Simulation summary

harmonic transition-state theory on rev-vdW-DF2 gives the bond-breaking step MoO2I2* → MoOI2* + oxygen adatom on molybdenum (110) with a preadsorbed NH density of 10.7 nm⁻² (supercell area of 1.12 nm²) (remark: this method missed its lab check on clean surfaces' barriers; the saddle has no imaginary mode on a rigid slab; the layer rearranges into a higher form than its reference, and a lower one may exist; may be too fast, as any rise to the separated fragments isn't counted) a log10 of the reactive sticking probability at 300 °C, assuming no blocking by the layer of 0.0.
harmonic transition-state theory on optB88-vdW//rev-vdW-DF2 predicts that the reaction Ru(CH2CHCHCH2)(PhEt)* → Ru(CH2CHCHCH2)* + PhEt* on Ru(10-15) precovered with 11.8 H per nm² (1.69 nm² cell, PhEt: ethylbenzene) (remark: the same calculation in rev-vdW-DF2 missed its lab check on clean surfaces' barriers; may be too fast, as any rise to the separated fragments isn't counted) has a log10 of the reactive sticking probability at 300 °C, assuming no blocking by the layer of 0.0.
harmonic transition-state theory on rev-vdW-DF2 predicts that the dissociation of adsorbed CH3CH(CH3)OH to adsorbed CH3C(CH3)OH and H on Rh(111) with 1.9 preadsorbed acetylacetonate ligands per nm² (1.57 nm² cell, acac: acetylacetonate) (remark: this method missed its lab check on clean surfaces' barriers; the barrier may be too high, as the path starts above the reactants' lowest state; any barrier to entering the layer is left out; may be too fast, as any rise to the separated fragments isn't counted) has a log10 of the reactive sticking probability at 300 °C, assuming no blocking by the layer of -4.1.